Computed values

Crystal & Symmetry & System & Method & Remark & Result \\
\hline
tetragonal (P42/nmc) Hf0.5Zr0.5O2 with La on 3.12% of the cation sites and F on 1.56% of the anion sites & - & stress-free, one quasi-random Zr16Hf15LaO63F cell & HSE06 & the same calculation in r2SCAN+rVV10 missed its lab check; the tetragonal cell is distorted, and is tetragonal only on average; functionals disagree widely & mean static permittivity (at fixed strain) 36.4; lowest principal static permittivity (at fixed strain) 18.6; middle principal static permittivity (at fixed strain) 39.8; highest principal static permittivity (at fixed strain) 50.8 \\
a free-standing (-111) film of 8 cation layers cut from monoclinic (P21/c) ZrO2 & - & with 4 × (O replaced by 2 F) on each face per 44 Å² cell & one-shot HSE06 on r2SCAN+rVV10 orbitals and geometries & this method missed its lab check; the k-mesh can miss a band edge & ionisation energy (from the bulk band edge, mean of both faces) 10.26 eV \\
oxygen vacancy near the a-Al2O3/a-In3GaZn2O8 interface & - & 2.3 Å into the amorphous In3GaZn2O8 from interface 1, at a site bonded to 2 Ga + 1 Zn & HSE06 & one site in one model; a metastable level; the glass itself may hold the carrier; not converged with the cell's size; this method missed its lab check & transition level above valence band of amorphous In3GaZn2O8 (+1/0) 2.07 eV; transition level below conduction band of amorphous In3GaZn2O8 (+1/0) 0.20 eV; transition level above valence band of amorphous Al2O3 (+1/0) 1.91 eV; transition level below conduction band of amorphous Al2O3 (+1/0) 3.53 eV \\
CaAu2 & Imma & r2SCAN structure, axes a < b < c & r²SCAN & - & mean Fermi velocity 9.15 ×10⁵ m/s \\
RuAl & Pm-3m & free-standing 0.57 nm diameter [111] nanowire, 10 atoms per repeat, as Al5Ru5, 300 K, current along the wire & RPBE on rescaled r2SCAN geometries & not checked against measurements & ballistic conductance (Fermi level shifted by -0.2 eV) 2.15 G₀; ballistic conductance (Fermi level shifted by -0.1 eV) 2.21 G₀; ballistic conductance (Fermi level shifted by +0.1 eV) 1.65 G₀; ballistic conductance (Fermi level shifted by +0.2 eV) 3.10 G₀ \\
reaction RuOI(g) → RuO(g) + I(g) & - & - & ωB97M-V//ωB97X-D3(BJ) & not checked against measurements; a ground state's spin is unsure & bond dissociation energy at 0 K 2.46 eV \\
the gas-phase dissociative ionization e⁻ + AlH2(NCO) → AlH(NCO)⁺ + H + 2 e⁻ & - & - & CCSD(T)//ωB97X-D3(BJ) & not checked against measurements & thermochemical threshold energy at 0 K 10.89 eV \\
β-Ga2O3 & C2/m & Be on Ga's site next to interstitial H, charge 0, at a 4-fold site of Ga, Cs symmetry & RPBE at r2SCAN's lattice & - & bond length H-O (at the defect) 0.975 Å; distance H···O (to the nearest acceptor that the defect's H faces) 2.181 Å; mean distance from Be to 2 O neighbours (for the defect's Be) 1.606 Å \\
gaseous Si(NMe2)2(NEtMe) & - & name: bis(dimethylamido)(ethylmethylamido)silicon & ωB97M-V//ωB97X-D3(BJ) & - & root-mean-square radius of the orbital emptied by vertical ionization 1.9 Å \\
gaseous BH2I⁺ & - & doublet, cation of: iodoborane & ωB97X-D3(BJ) & - & zero-point energy 0.523 eV \\
amorphous In-Ga-Zn-O (In:Ga:Zn = 1:3:2) & - & O atom (of a hydroxyl; neighbours Ga at 1.84 Å (which has 4 O), In at 2.17 Å (6 O); H at 0.997 Å; 1.0 Å from the defect) at interstitial H (charge +1; as a hydroxyl; nearest metals Zn at 2.4 Å, Ga at 2.4 Å, In at 2.7 Å, Zn at 3.1 Å and In at 3.1 Å) & r²SCAN & not checked against measurements; a learned potential made the glass; without the cell's charged background, about 0.2 eV higher per unit of positive charge; with the core hole its sign may differ & initial-state O 1s binding-energy shift (relative to its element's mean in the defect-free film) 0.55 eV; initial-state O 1s binding-energy shift (relative to the same atom without the defect) 0.81 eV \\
clean (010) face of orthorhombic NiSi (Pnma, shortest axis b) & - & C atom (bonded to 2 C and F; one of 2 alike) of intact adsorbed hexafluorobutadiene, coverage 0.89 per nm² & r2SCAN ΔSCF on r2SCAN+rVV10 geometries & its lab check passed, but had no case like this; the thin slab distorts; the surface is metastable, as it has a lower form; at best metastable, as a reacted form is lower & core-level C 1s binding energy (from the Fermi level, calibrated to one measured line) 286.50 eV \\